Simulation summary

[r2SCAN molecular dynamics] hafnium oxide, primary knock-on oxygen atom, monoclinic baddeleyite structure, axes a < b < c, β = 99°, bonded to 3 Hf, 192-atom cell at 0 K, kicked along [0.79 -1 0.68], 33° from pointing at a bonded neighbour, on a line that passes 1.0 Å from the O atom 2.6 Å ahead, one trajectory after a recoil of 29.7 eV: recoil atom kinetic energy after 2.97 fs = 25.78 eV, recoil atom kinetic energy after 4.18 fs = 21.48 eV, recoil atom kinetic energy after 5.44 fs = 16.78 eV, recoil atom kinetic energy after 8.34 fs = 16.72 eV, recoil atom kinetic energy after 12.16 fs = 18.01 eV, recoil atom kinetic energy after 18.36 fs = 13.33 eV
[r2SCAN molecular dynamics] alumina, primary knock-on aluminum atom, structure: corundum, PKA coordination: 6 O, cell: 190 atoms, temperature: 0 K, recoil angle to a bond axis: ~3° (away from that neighbor), angle from head-on to a bonded neighbor: 14°, angle to c axis: 61°, impact parameter: 0.5 Å (O atom 1.9 Å ahead), recoil energy: 29.7 eV, one trajectory: recoil atom kinetic energy after 3.92 fs = 25.29 eV, recoil atom kinetic energy after 4.76 fs = 22.40 eV, recoil atom kinetic energy after 7.77 fs = 8.82 eV, recoil atom kinetic energy after 10.79 fs = 4.42 eV, recoil atom kinetic energy after 16.36 fs = 3.16 eV, recoil atom kinetic energy after 25.21 fs = 1.37 eV
[r2SCAN molecular dynamics] magnesium oxide (Fm-3m, no. 225), primary knock-on oxygen atom, 6-fold coordinated by Mg, 184 atoms in the cell, 0 K, knock-on direction ≈3° from [100] and 3° from an outward bond vector, Mg atom 2.1 Å ahead and 0.1 Å off that line, one run with recoil energy 106 eV: recoil atom kinetic energy after 312.77 fs = 0.30 eV